PBEsol+DMFT at 600 K with a fixed double counting, paramagnetic run on PdFeMg2Ge2 in P4/nmm, double counting: fixed, kelvin: 600 finished: paramagnetic DMFT band gap = 0.0 eV, DMFT mass enhancement 1/Z = 3.00, Sommerfeld parameter γ per f.u. in dynamical mean-field theory (DMFT) = 37.3 mJ/(mol K²), largest dynamically screened local magnetic moment along a single axis in the paramagnetic phase (DMFT) = 1.64 μB, largest instantaneous local magnetic moment along one axis from DMFT = 2.26 μB
r²SCAN run on Rh5Co2Zr in P4/mmm finished: magnetic moment = 0.00 Bohr magnetons per atom
r2SCAN+rVV10 run on SnAl2ZnO6 in Cm finished: atomic volume = 10.2 Å³ per atom
r²SCAN run on Zr7C2 in R3m finished: formation energy per atom = -0.47 eV atom⁻¹
r2SCAN+rVV10 run on NiZnLa2S5 in Pnma finished: crystallographic density Dx = 4.96 g cm⁻³, energy relative to the most stable decomposition products = 129 meV per atom, energy of cohesion = 4.99 eV atom⁻¹
r2SCAN+rVV10 run on Bi2MnMg4Te2 in P3m1 finished: magnetic moment = 0.00 Bohr magnetons per atom
PBEsol run on LaCrCoSi2 in P4/nmm finished: crystallographic density Dx = 6.22 g cm⁻³, energy relative to the most stable decomposition products = 101 meV per atom, electronic DOS g(EF) = 0.55 per eV per atom
r²SCAN run on Zr3CoC in Cmcm finished: crystallographic density Dx = 6.84 g cm⁻³, energy relative to the most stable decomposition products = 70 meV per atom, energy of cohesion = 6.38 eV atom⁻¹, electronic DOS g(EF) = 0.68 per eV per atom
r²SCAN run on Ga2MgGeO6 in P-1 finished: theoretical min. direct gap = 3.21 eV
r2SCAN+rVV10 run on ScVAsSe2 in C2/m finished: magnetic moment = 0.00 Bohr magnetons per atom
r²SCAN run on Fe12BP5 in P-62m finished: magnetic moment = 1.24 Bohr magnetons per atom
r²SCAN run on RaBiO3 in R3 finished: shear modulus μ = 17 GPa, Young's modulus (Y) = 49 GPa